Relaxed structures from a DFT study of an O vacancy near the interface of HfSiO4 on Si(001)

They can include metastable forms and reference structures, such as a clean host or a free molecule. Learned potentials proposed many of the starting structures, and made any amorphous part.

A reaction's end (H6Hf19O87Si123), relaxed in r2SCAN:
235
Lattice="10.8885 0 0 0 10.8885 0 -1.2979 0.0441 32.6726" pbc="T T T"
O 9.252 1.443 0.139
O 1.213 3.95 0.062
O 3.597 6.826 0.061
Si 4.831 5.783 0.432
Si 5.633 10.259 0.445
Si 0.257 5.236 0.455
Si 8.11 2.514 0.63
Si 7.441 8.666 0.621
Si 10.356 0.361 0.689
Si 2.288 2.897 0.745
Si 2.557 7.936 0.722
Si 9.332 4.197 1.728
Si 6.486 1.254 1.764
Si 6.458 6.888 1.788
Si 3.848 9.544 1.85
Si 3.851 4.165 1.903
Si 9.196 9.585 1.883
Si 1.049 1.428 2.042
Si 1.109 6.74 2.059
Si 7.895 5.506 3.087
Si 2.474 0.014 3.229
Si 5.198 2.702 3.152
Si 10.565 8.189 3.223
Si 7.861 0.043 3.28
Si 10.587 2.864 3.288
Si 5.132 8.167 3.277
Si 2.512 5.445 3.385
Si 6.57 4.105 4.498
Si 3.812 1.402 4.579
Si 9.23 1.444 4.601
Si 9.197 6.835 4.568
Si 1.087 9.544 4.569
Si 6.505 9.55 4.623
Si 1.085 4.12 4.688
Si 3.829 6.846 4.695
Si 10.62 0.054 5.918
Si 5.224 5.449 5.942
Si 5.151 0.042 5.965
Si 2.449 2.729 5.986
Si 7.885 2.789 5.956
Si 10.582 5.509 5.968
Si 2.432 8.218 5.985
Si 7.869 8.187 5.968
Si 1.078 1.377 7.342
Si 6.524 1.414 7.304
Si 3.829 4.117 7.302
Si 9.242 4.133 7.342
Si 1.063 6.863 7.324
Si 3.791 9.578 7.35
Si 9.257 9.575 7.281
Si 6.534 6.818 7.352
Si 7.89 0.037 8.643
Si 2.452 5.492 8.643
Si 2.433 0.038 8.725
Si -0.282 2.758 8.694
Si 5.179 2.772 8.671
Si 7.894 5.478 8.729
Si -0.281 8.235 8.671
Si 5.155 8.195 8.697
Si 3.828 1.425 10.031
Si 9.217 1.386 10.039
Si 1.109 4.142 10.021
Si 9.266 6.878 10.04
Si 6.545 9.569 10.032
Si 6.513 4.11 10.081
Si 3.78 6.833 10.059
Si 1.061 9.56 10.08
Si -0.323 0.036 11.415
Si 5.191 0.064 11.379
Si 7.856 2.718 11.433
Si 2.497 2.809 11.379
Si -0.248 5.518 11.371
Si 5.147 5.484 11.434
Si 2.421 8.189 11.437
Si 7.9 8.212 11.412
Si 1.099 1.445 12.647
Si 9.259 4.141 12.665
Si 3.835 9.589 12.709
Si 3.82 4.128 12.849
Si 1.065 6.833 12.834
Si 6.537 6.845 12.763
Si 9.212 9.57 12.828
Si 6.487 1.372 12.86
Si 2.437 0.086 13.983
Si -0.208 2.841 13.973
Si 7.882 5.407 14.068
Si 5.206 8.272 14.093
Si 2.458 5.499 14.214
Si -0.34 8.18 14.189
Si 7.833 10.886 14.245
Si 5.149 2.748 14.265
Si 9.315 1.504 15.283
Si 1.135 9.629 15.364
Si 3.65 1.381 15.529
Si 1.028 4.149 15.518
Si 9.142 6.76 15.5
Si 3.9 6.908 15.468
Si 6.601 4.088 15.588
Si 6.485 9.49 15.71
Si -0.117 0.28 16.595
Si 5.613 5.9 16.704
Si 2.681 8.481 16.714
Si 8.345 2.975 16.817
Si 2.022 2.508 16.894
Si -0.446 5.357 16.911
Si 7.332 7.54 16.885
Si 4.795 10.723 16.862
H -0.598 8.044 17.172
O 9.335 4.176 17.34
O 0.898 1.346 17.401
O 3.693 9.595 17.587
H 9.955 10.477 17.618
H 10.113 8.593 17.653
O 1.8 7.751 17.85
O 5.338 0.751 18.124
O 8.159 2.003 18.093
H 5.198 5.546 18.083
O 2.398 3.025 18.386
O 7.659 7.562 18.508
Hf 0.464 6.965 19.04
O 3.175 0.703 19.638
Si 4.799 1.045 19.611
O -0.334 0.414 19.825
O 3.994 7.692 19.81
O 10.004 8.457 19.817
Hf 8.829 1.67 19.928
O 9.729 5.799 19.945
Hf 1.517 2.097 19.955
O 1.385 9.333 20.042
Hf 3.314 9.502 20.039
O -0.149 3.221 20.141
O 1.828 6.154 20.143
O 5.111 2.492 20.222
O 4.283 5.057 20.22
O 7.488 0.354 20.3
Hf 8.259 7.279 20.369
Si -0.129 9.793 20.437
O 8.282 3.555 20.487
O 5.192 10.582 20.522
Si 3.391 6.374 20.564
Si 9.665 4.33 20.715
Si 4.22 3.643 20.997
O 2.689 3.168 21.092
O 7.615 8.978 21.298
Si 6.629 10.344 21.456
O 7.053 6.198 21.647
O 1.39 0.967 21.902
O -0.432 9.81 22.024
O 9.333 1.572 22.093
O 3.5 6.719 22.127
O 3.143 9.77 22.096
O 9.929 4.718 22.278
O 9.28 7.344 22.357
O 4.882 3.905 22.493
O 5.702 9.188 22.577
Si 2.656 0.327 22.749
O 6.911 0.524 22.678
O 3.849 1.356 22.916
Si 8.031 1.621 23.119
Si 9.653 6.016 23.22
Hf 7.326 7.958 23.193
Hf -0.176 0.334 23.288
Hf 6.573 4.987 23.303
Hf 4.112 8.137 23.342
O 7.349 3.069 23.35
O 5.685 6.897 23.858
O 2.071 7.971 24.036
O 8.239 5.885 24.058
O 1.845 10.915 24.131
Hf 4.571 2.687 24.203
O 0.037 6.151 24.181
O 8.913 0.954 24.348
O 7.82 9.107 24.652
Si 1.329 6.794 24.89
O -0.238 9.967 24.938
O 5.668 1.3 25.012
O 5.639 4.359 25.157
O 2.444 5.646 25.198
O 3.964 9.203 25.167
O 3.008 3.099 25.33
Hf 1.74 9.407 25.737
Hf 8.863 10.284 25.788
Si 2.528 4.377 26.206
O 0.956 7.648 26.213
Si 5.911 1.083 26.572
Si 4.522 9.262 26.692
O 7.443 0.647 26.903
O -1.062 1.154 26.939
O 1.069 4.274 26.929
O 5.653 8.162 27.062
O 5.047 10.728 27.079
Hf 5.718 4.411 27.212
O 1.19 10.608 27.218
O 5.646 2.482 27.303
O 3.594 4.599 27.436
O 8.984 9.141 27.398
O 3.154 9.086 27.524
O 7.631 4.717 27.729
Si 0.202 0.766 27.815
O 1.131 2.006 28.384
O 5.186 6.137 28.637
Si 5.8 7.644 28.62
Hf 8.401 1.085 28.665
Hf 0.602 4.09 28.777
O 9.572 3.202 28.871
Si 8.476 8.875 28.901
Si 8.653 4.596 28.979
O 7.384 7.664 28.996
O 3.537 0.837 29.053
O -0.916 5.606 29.055
O -0.596 0.3 29.182
O 7.838 10.254 29.45
O 5.259 3.803 29.535
Si 2.309 1.688 29.568
O 1.626 5.712 29.635
O 4.908 8.562 29.585
Hf 3.683 5.039 29.699
Hf 3.35 9.774 29.673
O 7.179 2.067 29.781
O -1.084 8.503 29.821
O 2.41 3.301 29.881
O 1.617 8.771 29.927
O 7.73 4.546 30.322
Si 6.555 3.394 30.425
Hf 0.188 7.017 30.399
O 1.575 0.667 30.602
Hf 0.191 10.1 30.742
O 3.979 5.388 31.585
O 3.853 10.266 31.563
O -0.944 6.105 31.719
H 6.568 8.31 31.924
O 6.117 3.194 31.958
O -1.043 10.8 32.043
O 0.404 8.432 32.059
H 1.696 2.239 32.326

A reaction's end (H6Hf19O87Si123), relaxed in r2SCAN:
235
Lattice="10.8885 0 0 0 10.8885 0 -1.2979 0.0441 32.6726" pbc="T T T"
O 9.27 1.432 0.141
O 1.233 3.938 0.064
O 3.619 6.821 0.077
Si 4.848 5.772 0.43
Si 5.644 10.242 0.427
Si 0.273 5.22 0.455
Si 8.125 2.502 0.631
Si 7.457 8.651 0.614
Si 10.372 0.349 0.692
Si 2.308 2.882 0.744
Si 2.567 7.926 0.715
Si 9.354 4.179 1.735
Si 6.504 1.233 1.76
Si 6.481 6.871 1.787
Si 3.865 9.529 1.846
Si 3.873 4.148 1.901
Si 9.213 9.567 1.881
Si 1.07 1.412 2.044
Si 1.129 6.725 2.057
Si 7.919 5.491 3.091
Si 5.222 2.684 3.15
Si 10.587 8.172 3.223
Si 2.498 10.886 3.23
Si 7.881 0.024 3.278
Si 10.61 2.845 3.292
Si 5.154 8.151 3.274
Si 2.535 5.428 3.382
Si 6.596 4.084 4.5
Si 3.84 1.383 4.581
Si 9.256 1.42 4.602
Si 9.226 6.815 4.573
Si 1.114 9.522 4.571
Si 6.531 9.529 4.622
Si 1.114 4.1 4.688
Si 3.857 6.825 4.695
Si 10.648 0.03 5.921
Si 5.253 5.427 5.945
Si 5.182 0.022 5.966
Si 2.479 2.709 5.988
Si 7.913 2.766 5.958
Si 10.615 5.486 5.971
Si 2.461 8.194 5.989
Si 7.897 8.168 5.97
Si 1.112 1.351 7.343
Si 6.557 1.389 7.311
Si 3.861 4.092 7.307
Si 9.278 4.106 7.342
Si 1.098 6.833 7.332
Si 9.289 9.55 7.289
Si 3.827 9.554 7.35
Si 6.568 6.794 7.353
Si 2.471 0.011 8.724
Si 7.925 0.014 8.654
Si -0.246 2.731 8.697
Si 5.213 2.747 8.678
Si 2.491 5.464 8.656
Si 7.932 5.452 8.727
Si -0.251 8.201 8.676
Si 5.194 8.172 8.7
Si 3.866 1.394 10.039
Si 9.26 1.36 10.05
Si 1.148 4.107 10.03
Si 6.587 9.54 10.044
Si 6.555 4.088 10.08
Si 3.827 6.809 10.066
Si 9.3 6.841 10.053
Si 1.106 9.521 10.07
Si 5.228 0.03 11.389
Si 7.897 2.701 11.438
Si 2.535 2.773 11.392
Si -0.207 5.481 11.383
Si 5.207 5.47 11.441
Si 2.464 8.16 11.443
Si 7.937 8.178 11.43
Si -0.272 10.879 11.405
Si 1.149 1.376 12.649
Si 9.292 4.122 12.687
Si 3.872 9.556 12.726
Si 3.875 4.112 12.834
Si 1.112 6.8 12.84
Si 6.577 6.827 12.809
Si 9.282 9.521 12.827
Si 6.534 1.346 12.852
Si -0.19 2.754 13.945
Si 2.481 0.032 14.021
Si 7.962 5.422 14.12
Si 5.221 8.251 14.142
Si 5.199 2.739 14.245
Si 2.522 5.476 14.21
Si -0.262 8.15 14.218
Si 7.896 10.845 14.208
Si 9.364 1.418 15.295
Si 1.125 4.021 15.427
Si 1.203 9.558 15.435
Si 3.72 1.369 15.512
Si 3.921 6.87 15.546
Si 6.65 4.066 15.576
Si 9.226 6.805 15.595
Si 6.571 9.493 15.691
Si -0.083 0.187 16.632
Si -0.428 5.177 16.706
Si 5.676 5.864 16.72
Si 8.351 2.892 16.789
Si 2.807 8.521 16.823
Si 4.95 10.796 16.84
Si 2.07 2.432 16.897
Si 7.36 7.549 16.908
O 9.393 4.077 17.285
O 0.939 1.28 17.397
H -0.074 7.719 17.445
O 3.906 9.644 17.537
H 10.021 10.346 17.651
H 0.409 5.572 17.917
O 5.359 0.843 18.128
O 8.143 1.974 18.09
H 5.29 5.521 18.112
O 2.203 8.144 18.29
O 2.401 3.007 18.373
O 7.56 7.596 18.531
Hf 0.472 7.359 19.206
O 3.115 0.659 19.605
Si 4.743 1.026 19.609
O -0.372 0.518 19.845
O 9.814 8.643 19.82
O 9.779 5.96 19.888
Hf 3.185 9.417 19.865
Hf 8.777 1.765 19.962
Hf 1.479 2.121 19.958
O -0.136 3.318 20.092
O 5.041 2.476 20.229
O 4.254 5.073 20.239
O 1.865 6.318 20.171
O 4.139 7.758 20.189
O 1.195 9.262 20.197
O 7.449 0.434 20.334
O 8.303 3.705 20.382
Hf 8.184 7.331 20.38
Si -0.283 9.912 20.509
O 5.149 10.558 20.479
Si 9.697 4.462 20.633
Si 3.392 6.381 20.706
Si 4.182 3.649 20.998
O 2.646 3.186 21.095
O 7.531 9.02 21.293
Si 6.558 10.39 21.461
O 6.998 6.243 21.648
O 1.344 0.98 21.876
O 3.076 9.763 22.018
O 9.289 1.69 22.107
O -0.619 9.935 22.081
O 9.925 4.814 22.208
O 3.437 6.545 22.302
O 9.229 7.406 22.349
O 4.851 3.902 22.489
O 5.657 9.263 22.618
Si 2.62 0.308 22.695
O 6.87 0.574 22.685
O 3.807 1.346 22.9
Si 7.979 1.681 23.126
Si 9.609 6.067 23.195
Hf 7.262 8.024 23.2
Hf -0.211 0.435 23.328
O 7.293 3.124 23.347
Hf 6.507 5.047 23.309
Hf 4.034 8.169 23.272
O 5.647 6.954 23.854
O 8.202 5.903 24.034
O 2.002 8.01 24.008
O 1.817 0.033 24.093
Hf 4.533 2.688 24.178
O -0.016 6.186 24.173
O 8.869 1.016 24.357
O 7.785 9.143 24.672
Si 1.283 6.825 24.872
O -0.27 10.042 24.949
O 5.652 1.333 25.006
O 3.924 9.176 25.136
O 5.591 4.384 25.159
O 2.392 5.68 25.205
O 2.974 3.128 25.309
Hf 1.709 9.433 25.715
Hf 8.825 10.327 25.791
Si 2.497 4.402 26.195
O 0.913 7.686 26.195
Si 5.878 1.099 26.567
Si 4.498 9.25 26.656
O 7.413 0.683 26.917
O 1.042 4.278 26.929
O 9.806 1.177 26.95
O 5.626 8.15 27.039
O 5.032 10.716 27.033
Hf 5.688 4.416 27.198
O 1.176 10.625 27.216
O 5.588 2.487 27.308
O 3.564 4.615 27.431
O 8.965 9.183 27.401
O 3.136 9.096 27.505
O 7.608 4.706 27.722
Si 0.183 0.775 27.817
O 1.115 2.012 28.386
O 5.175 6.135 28.633
Si 5.783 7.645 28.599
Hf 8.383 1.094 28.675
Hf 0.583 4.091 28.776
O 9.553 3.206 28.881
Si 8.457 8.891 28.899
O 3.531 0.841 29.036
Si 8.63 4.599 28.973
O -0.939 5.611 29.048
O 7.368 7.677 28.974
O -0.61 0.305 29.186
O 7.82 10.263 29.466
Si 2.304 1.691 29.557
O 5.234 3.802 29.552
O 1.606 5.711 29.638
O 4.892 8.564 29.565
Hf 3.337 9.776 29.648
Hf 3.669 5.041 29.693
O 7.16 2.075 29.788
O -1.103 8.506 29.817
O 2.399 3.303 29.879
O 1.606 8.768 29.909
O 7.709 4.559 30.318
Si 6.539 3.404 30.431
Hf 0.165 7.012 30.386
O 1.578 0.656 30.587
Hf 0.19 10.094 30.728
O 3.981 5.385 31.58
O 3.856 10.257 31.55
O -0.944 6.09 31.72
H 6.59 8.289 31.92
O 6.125 3.197 31.972
O 0.415 8.416 32.05
O -1.025 10.786 32.051
H 1.713 2.22 32.325

A reaction's end (H6Hf19O87Si123), relaxed in r2SCAN:
235
Lattice="10.8885 0 0 0 10.8885 0 -1.2979 0.0441 32.6726" pbc="T T T"
O 9.252 1.447 0.141
O 1.213 3.954 0.063
O 3.596 6.83 0.061
Si 4.83 5.786 0.433
Si 5.633 10.262 0.449
Si 0.256 5.238 0.457
Si 8.109 2.517 0.631
Si 7.441 8.67 0.624
Si 10.356 0.364 0.69
Si 2.288 2.901 0.747
Si 2.557 7.939 0.724
Si 9.331 4.201 1.731
Si 6.485 1.258 1.767
Si 6.457 6.891 1.79
Si 3.85 4.169 1.905
Si 3.847 9.547 1.852
Si 9.195 9.589 1.886
Si 1.049 1.432 2.043
Si 1.109 6.744 2.061
Si 7.896 5.512 3.09
Si 2.475 0.019 3.231
Si 5.198 2.707 3.155
Si 10.566 8.193 3.225
Si 7.861 0.048 3.283
Si 10.587 2.867 3.289
Si 5.132 8.171 3.28
Si 2.512 5.449 3.388
Si 6.57 4.111 4.501
Si 3.812 1.408 4.582
Si 9.23 1.449 4.604
Si 9.198 6.84 4.572
Si 1.088 9.549 4.571
Si 6.505 9.555 4.626
Si 1.084 4.125 4.691
Si 3.829 6.851 4.698
Si 10.621 0.059 5.92
Si 5.226 5.455 5.945
Si 5.151 0.048 5.969
Si 2.45 2.735 5.989
Si 7.885 2.796 5.958
Si 10.584 5.515 5.972
Si 2.432 8.224 5.987
Si 7.87 8.194 5.972
Si 1.078 1.382 7.345
Si 6.525 1.422 7.307
Si 3.83 4.123 7.304
Si 9.242 4.14 7.345
Si 1.065 6.871 7.328
Si 9.259 9.582 7.286
Si 6.536 6.825 7.355
Si 3.791 9.584 7.353
Si 7.894 0.049 8.646
Si 2.457 5.501 8.645
Si 2.432 0.043 8.728
Si -0.281 2.766 8.696
Si 5.181 2.78 8.676
Si 7.896 5.485 8.733
Si -0.282 8.24 8.677
Si 5.157 8.202 8.699
Si 3.828 1.433 10.032
Si 9.217 1.4 10.047
Si 1.112 4.152 10.017
Si 9.267 6.881 10.05
Si 6.551 9.577 10.03
Si 6.514 4.12 10.087
Si 3.787 6.839 10.065
Si 1.061 9.565 10.085
Si -0.324 0.046 11.418
Si 5.198 0.073 11.373
Si 7.859 2.737 11.445
Si 2.498 2.824 11.376
Si -0.243 5.519 11.378
Si 5.156 5.494 11.447
Si 2.423 8.192 11.439
Si 7.898 8.22 11.417
Si 1.096 1.464 12.639
Si 9.261 4.158 12.687
Si 3.844 9.596 12.697
Si 1.073 6.831 12.839
Si 6.544 6.857 12.784
Si 9.21 9.578 12.83
Si 6.486 1.384 12.858
Si 3.819 4.137 12.853
Si 2.454 0.109 13.95
Si -0.216 2.836 13.989
Si 7.915 5.451 14.104
Si 5.195 8.281 14.103
Si 2.461 5.497 14.231
Si -0.327 8.192 14.18
Si 7.823 10.895 14.243
Si 5.152 2.763 14.267
Si 9.313 1.483 15.3
Si 1.158 9.641 15.306
Si 3.65 1.383 15.519
Si 1.022 4.14 15.531
Si 3.902 6.912 15.491
Si 6.616 4.103 15.582
Si 9.187 6.822 15.553
Si 6.475 9.507 15.709
Si -0.124 0.209 16.581
Si 5.656 5.927 16.698
Si 2.645 8.499 16.702
Si 8.343 2.976 16.813
Si 1.994 2.457 16.885
Si -0.443 5.36 16.93
Si 7.35 7.582 16.888
Si 4.775 10.72 16.863
O 9.323 4.186 17.336
O 0.88 1.288 17.384
H 2.847 5.639 17.566
O 3.663 9.599 17.585
H 9.999 10.301 17.573
O 1.649 7.831 17.791
H 2.807 4.997 17.94
O 5.317 0.748 18.126
O 8.149 2.007 18.091
H 5.295 5.588 18.094
O 2.381 2.95 18.386
O 7.619 7.585 18.521
Hf 0.457 6.936 19.045
Si 4.789 1.034 19.616
O 3.168 0.682 19.659
O 3.965 7.675 19.746
O 10.005 8.452 19.72
O -0.332 0.411 19.796
Hf 8.824 1.664 19.919
O 9.713 5.789 19.945
Hf 1.498 2.064 19.969
O -0.159 3.211 20.134
O 1.39 9.326 20.056
Hf 3.314 9.49 20.059
O 5.1 2.481 20.229
O 4.269 5.042 20.216
O 1.819 6.154 20.165
O 7.49 0.343 20.292
Hf 8.253 7.278 20.357
Si -0.139 9.778 20.387
O 8.274 3.543 20.492
Si 3.393 6.373 20.547
O 5.196 10.571 20.523
Si 9.656 4.319 20.714
Si 4.206 3.631 21.001
O 2.675 3.154 21.092
O 7.626 8.974 21.299
Si 6.635 10.337 21.452
O 7.05 6.195 21.64
O 1.382 0.943 21.903
O -0.463 9.793 21.973
O 9.334 1.559 22.085
O 3.531 6.748 22.1
O 3.151 9.763 22.111
O 9.931 4.707 22.275
O 9.289 7.336 22.343
O 4.874 3.9 22.494
O 5.711 9.179 22.575
O 6.909 0.522 22.671
Si 2.651 0.317 22.758
O 3.836 1.355 22.925
Si 8.033 1.615 23.113
Si 9.658 6.01 23.21
Hf 7.336 7.948 23.19
Hf -0.19 0.294 23.265
O 7.355 3.064 23.347
Hf 6.574 4.98 23.296
Hf 4.126 8.136 23.353
O 5.693 6.89 23.862
O 8.243 5.884 24.047
O 2.082 7.957 24.035
O 1.832 10.9 24.131
Hf 4.569 2.684 24.208
O 0.042 6.146 24.173
O 8.914 0.939 24.338
O 7.817 9.099 24.65
Si 1.334 6.783 24.886
O -0.248 9.936 24.922
O 5.668 1.295 25.01
O 5.641 4.354 25.154
O 2.447 5.632 25.191
O 3.961 9.207 25.172
O 3.009 3.088 25.339
Hf 1.739 9.396 25.735
Hf 8.864 10.275 25.786
Si 2.528 4.37 26.209
O 0.96 7.634 26.21
Si 5.912 1.08 26.571
Si 4.518 9.265 26.698
O 7.443 0.641 26.9
O -1.064 1.15 26.934
O 1.069 4.274 26.931
O 5.651 8.164 27.064
O 5.045 10.73 27.084
Hf 5.719 4.41 27.211
O 1.182 10.605 27.206
O 5.65 2.481 27.3
O 3.595 4.598 27.437
O 8.984 9.134 27.397
O 3.15 9.085 27.528
O 7.632 4.717 27.728
Si 0.201 0.764 27.81
O 1.131 2.002 28.381
O 5.185 6.137 28.638
Si 5.799 7.643 28.622
Hf 8.4 1.083 28.662
Hf 0.601 4.089 28.779
O 9.571 3.2 28.869
Si 8.476 8.872 28.9
Si 8.653 4.595 28.979
O 7.383 7.663 28.997
O 3.534 0.834 29.055
O -0.916 5.604 29.056
O -0.597 0.297 29.177
O 7.838 10.252 29.447
O 5.259 3.801 29.534
Si 2.307 1.686 29.568
O 1.626 5.711 29.636
O 4.907 8.56 29.588
Hf 3.683 5.038 29.701
Hf 3.349 9.773 29.68
O 7.178 2.064 29.779
O -1.085 8.502 29.822
O 2.408 3.3 29.88
O 1.616 8.771 29.93
O 7.73 4.543 30.321
Si 6.555 3.392 30.424
Hf 0.188 7.017 30.402
O 1.571 0.668 30.603
Hf 0.187 10.101 30.743
O 3.977 5.388 31.586
O 3.853 10.268 31.567
O -0.945 6.107 31.72
H 6.569 8.316 31.927
O 6.117 3.194 31.957
O -1.046 10.803 32.043
O 0.402 8.434 32.061
H 1.696 2.243 32.328

A reaction's end (H6Hf19O87Si123), relaxed in r2SCAN:
235
Lattice="10.8885 0 0 0 10.8885 0 -1.2979 0.0441 32.6726" pbc="T T T"
O 9.245 1.446 0.139
O 1.203 3.954 0.063
O 3.587 6.829 0.056
Si 4.824 5.789 0.431
Si 0.251 5.243 0.453
Si 5.629 10.266 0.454
Si 8.104 2.519 0.628
Si 7.433 8.671 0.625
Si 10.35 0.365 0.686
Si 2.279 2.903 0.746
Si 2.553 7.94 0.725
Si 9.323 4.205 1.726
Si 6.479 1.263 1.766
Si 6.447 6.894 1.789
Si 3.841 4.171 1.902
Si 3.84 9.549 1.852
Si 9.188 9.591 1.883
Si 1.039 1.434 2.042
Si 1.101 6.746 2.058
Si 7.884 5.511 3.085
Si 2.463 0.018 3.228
Si 5.187 2.708 3.151
Si 10.555 8.194 3.222
Si 7.852 0.049 3.28
Si 10.575 2.87 3.286
Si 5.122 8.172 3.279
Si 2.501 5.45 3.385
Si 6.557 4.112 4.497
Si 3.799 1.408 4.577
Si 9.218 1.452 4.6
Si 9.183 6.841 4.565
Si 1.074 9.551 4.568
Si 6.493 9.557 4.621
Si 1.071 4.127 4.686
Si 3.816 6.853 4.695
Si 10.606 0.06 5.916
Si 5.21 5.455 5.941
Si 5.136 0.048 5.963
Si 2.435 2.734 5.983
Si 7.87 2.797 5.954
Si 10.566 5.516 5.964
Si 2.417 8.224 5.983
Si 7.855 8.193 5.965
Si 1.062 1.384 7.34
Si 6.507 1.422 7.3
Si 3.812 4.123 7.298
Si 9.226 4.143 7.339
Si 6.518 6.826 7.349
Si 1.044 6.872 7.32
Si 3.774 9.585 7.347
Si 9.241 9.582 7.278
Si 7.872 0.045 8.637
Si 2.431 5.497 8.634
Si 2.415 0.044 8.723
Si -0.3 2.766 8.689
Si 5.161 2.777 8.668
Si 7.877 5.487 8.726
Si -0.3 8.242 8.669
Si 5.138 8.201 8.693
Si 3.81 1.432 10.029
Si 9.196 1.396 10.032
Si 1.091 4.149 10.015
Si 3.754 6.839 10.047
Si 9.246 6.887 10.04
Si 6.528 9.578 10.025
Si 6.494 4.117 10.075
Si 1.039 9.569 10.078
Si -0.347 0.049 11.41
Si 5.174 0.07 11.374
Si 7.835 2.725 11.429
Si 2.477 2.817 11.375
Si -0.269 5.52 11.367
Si 5.118 5.488 11.418
Si 2.399 8.193 11.43
Si 7.879 8.226 11.41
Si 1.073 1.458 12.643
Si 9.235 4.147 12.664
Si 6.499 6.855 12.74
Si 3.814 9.596 12.698
Si 3.803 4.131 12.844
Si 1.043 6.836 12.826
Si 9.187 9.591 12.828
Si 6.467 1.38 12.858
Si 2.417 0.093 13.966
Si -0.238 2.844 13.981
Si 7.841 5.424 14.038
Si 5.179 8.276 14.084
Si 2.437 5.498 14.204
Si -0.361 8.195 14.17
Si 5.13 2.751 14.267
Si 7.808 10.905 14.258
Si 9.299 1.511 15.316
Si 1.119 9.628 15.338
Si 3.625 1.376 15.522
Si 1.012 4.152 15.518
Si 9.095 6.798 15.45
Si 3.875 6.906 15.457
Si 6.587 4.102 15.58
Si 6.45 9.493 15.706
Si -0.139 0.237 16.599
Si 5.589 5.906 16.691
Si 2.636 8.466 16.695
Si 8.343 3.025 16.834
Si 1.995 2.486 16.891
Si -0.512 5.414 16.862
Si 7.299 7.554 16.886
Si 4.75 10.702 16.858
O 0.876 1.319 17.388
O 9.298 4.271 17.371
O 3.643 9.574 17.585
H 9.976 10.354 17.603
H 10.095 6.813 17.738
O 1.703 7.708 17.774
O 5.312 0.724 18.118
O 8.184 2.054 18.113
H 0.588 5.317 18.09
H 5.171 5.547 18.067
O 2.395 2.986 18.384
O 7.579 7.556 18.516
Hf 0.512 7.013 19.152
Si 4.798 1.019 19.612
O 3.172 0.669 19.658
O -0.285 0.407 19.818
O 4.008 7.684 19.806
O 9.953 8.489 19.767
Hf 8.857 1.67 19.938
Hf 1.533 2.094 19.974
O 9.75 5.797 19.986
O 1.366 9.198 20.035
Hf 3.315 9.477 20.073
O 5.122 2.466 20.216
O -0.134 3.211 20.155
O 4.332 5.044 20.226
O 7.516 0.346 20.295
O 1.878 6.156 20.273
Hf 8.263 7.272 20.341
Si -0.133 9.776 20.415
O 8.306 3.547 20.513
O 5.212 10.562 20.521
Si 3.448 6.362 20.601
Si 9.688 4.326 20.741
Si 4.253 3.629 20.998
O 2.72 3.161 21.097
O 7.631 8.968 21.298
Si 6.654 10.338 21.453
O 7.069 6.198 21.657
O 1.41 0.958 21.91
O -0.411 9.798 22.006
O 9.358 1.559 22.094
O 3.15 9.761 22.104
O 3.626 6.714 22.155
O 9.96 4.699 22.305
O 9.311 7.335 22.348
O 4.918 3.886 22.494
O 5.729 9.191 22.59
O 6.932 0.527 22.671
Si 2.675 0.323 22.76
O 3.871 1.346 22.923
Si 8.055 1.619 23.121
Si 9.684 6.014 23.222
Hf 7.368 7.952 23.191
Hf -0.159 0.314 23.286
Hf 6.6 4.988 23.31
O 7.382 3.067 23.363
Hf 4.17 8.138 23.38
O 5.739 6.904 23.9
O 2.114 7.966 24.041
O 8.27 5.887 24.061
O 1.862 10.911 24.139
Hf 4.594 2.683 24.209
O 0.069 6.161 24.182
O 8.937 0.945 24.347
O 7.852 9.109 24.646
Si 1.364 6.793 24.89
O -0.217 9.952 24.938
O 5.684 1.292 25.018
O 5.655 4.355 25.159
O 2.473 5.638 25.197
O 3.985 9.223 25.188
O 3.028 3.091 25.334
Hf 1.764 9.406 25.744
Hf 8.886 10.279 25.792
Si 2.547 4.371 26.207
O 0.991 7.643 26.216
Si 5.932 1.085 26.579
Si 4.54 9.276 26.714
O 7.463 0.644 26.903
O -1.044 1.155 26.938
O 1.086 4.274 26.927
O 5.673 8.176 27.077
O 5.063 10.741 27.104
Hf 5.733 4.416 27.215
O 1.205 10.609 27.219
O 5.674 2.487 27.305
O 3.61 4.596 27.439
O 8.997 9.133 27.4
O 3.17 9.091 27.54
O 7.645 4.727 27.732
Si 0.219 0.769 27.816
O 1.144 2.009 28.386
O 5.194 6.145 28.641
Si 5.812 7.65 28.633
Hf 8.416 1.09 28.665
Hf 0.615 4.096 28.775
O 9.584 3.207 28.87
Si 8.488 8.876 28.904
Si 8.666 4.601 28.983
O 7.396 7.667 29.011
O 3.545 0.841 29.067
O -0.903 5.611 29.058
O -0.583 0.302 29.181
O 7.852 10.258 29.448
O 5.272 3.809 29.532
Si 2.317 1.693 29.577
O 1.638 5.718 29.632
O 4.92 8.566 29.6
Hf 3.694 5.043 29.699
Hf 3.36 9.777 29.682
O 7.191 2.069 29.781
O -1.071 8.507 29.824
O 2.418 3.307 29.886
O 1.626 8.777 29.938
O 7.743 4.546 30.325
Si 6.566 3.396 30.423
Hf 0.2 7.022 30.403
O 1.577 0.676 30.611
Hf 0.196 10.107 30.748
O 3.98 5.393 31.587
O 3.854 10.272 31.571
O -0.941 6.113 31.718
H 6.558 8.317 31.926
O 6.117 3.198 31.953
O -1.047 10.808 32.04
O 0.4 8.441 32.064
H 1.688 2.245 32.327
